Ba3Cd2O3S2 in R3m was studied in r²SCAN+rVV10, where its mass density equals 5.38 g/cm^3, its E_compound − E_competing phases equals 24 meV/atom and its atomization energy per atom equals 4.48 eV atom⁻¹. Within r²SCAN+rVV10, SnReCl8 in Immm (remark: the magnetic order is undecided) is found to have a net magnetization of 0.10 Bohr magnetons per atom. monoclinic Al2BeO6Ti in No. 4 was studied in r²SCAN, where its mass density equals 3.89 g/cm^3, its E_compound − E_competing phases equals 42 meV/atom and its atomization energy per atom equals 6.49 eV atom⁻¹. Rb2PdS2 in Immm was studied in HSE, where its calculated direct band gap equals 2.84 eV. Within r²SCAN, PbTcO4 in I41/a is found to have a largest site-resolved magnetic moment of 0.40 μ_B, a net magnetization of 0.00 T, an absolute value of the spin polarization at E_F of 0.0 % and an energetic preference for ferromagnetism over the lowest-lying alternative ordering of -14.6 meV per magnetic atom. CSiTi2 MAX phase was studied in r²SCAN, where its enthalpy of formation equals -0.86 eV atom⁻¹. tetragonal NiS in No. 131 was studied in r²SCAN, where its enthalpy of formation equals -0.45 eV atom⁻¹. Experiment gives NiS (millerite, R3m) a formation enthalpy of -84.9 kJ/mol (298.15 K). Within r²SCAN with spin-orbit coupling, BiTeBr in P3m1 is found to have an α_R (CBM, r2SCAN) of 2.21 eV Å, a r²SCAN single-axis weight of the spin polarisation at the bottom of the conduction band of 50 %, an overall proportion of CBM spin polarization along one axis from r2SCAN of 50 % and a ΔE_valley (VBM, r2SCAN) of 0.000 meV. monoclinic Ga2H7Na in No. 4 was studied in r²SCAN, where its mass density equals 1.95 g/cm^3, its E_compound − E_competing phases equals 50 meV/atom and its atomization energy per atom equals 2.36 eV atom⁻¹. Within r²SCAN, LiBiMo2O8 in I-4m2 is found to have an enthalpy of formation of -1.97 eV atom⁻¹. orthorhombic Al5LaNi2 in No. 71 was studied in GGA-PBE, where its bulk modulus B equals 95 GPa. Within r²SCAN with independent particles and LAK's gap, at long wavelengths, tetragonal CaLiP in No. 129 (gap: own, wavelength: 589, thickness: 500) is found to have a static refractive index in the independent-particle approximation of 2.71 and a long-wavelength birefringence in the independent-particle approximation of 0.002. cubic Ag2GdIn in No. 225 was studied in r²SCAN, where its largest site-resolved magnetic moment equals 7.13 μ_B, its net magnetization equals 0.00 T, its absolute value of the spin polarization at E_F equals 0.0 % and its energetic preference for ferromagnetism over the lowest-lying alternative ordering equals -14 meV per magnetic atom. Within r²SCAN, AlOsO4 in P2/c is found to have a calculated direct band gap of 0.78 eV. Eu4Sb2O in I4/mmm was studied in r²SCAN, where its enthalpy of formation equals -1.81 eV atom⁻¹. YFeI in P-3m1 (no spin) was studied in r²SCAN+rVV10, where its mass density equals 5.87 g/cm^3, its atomization energy per atom equals 4.17 eV atom⁻¹ and its density of states at the Fermi level equals 0.803 per eV per atom.